First-principles data

formula	symmetry	system	method	result
otavite (CdCO₃)	-	+1.5% biaxial strain in the (10-10) plane, other dimensions held	PBE	E(ε) − E(0) 2.640 meV atom⁻¹; mean biaxial stress (tension positive) 2.669 GPa
B8N7P	Pm	+0.8% uniaxial strain along [010]	PBEsol	E(ε) − E(0) 0.877 meV atom⁻¹; axial stress under uniaxial loading (tensile positive) 5.717 GPa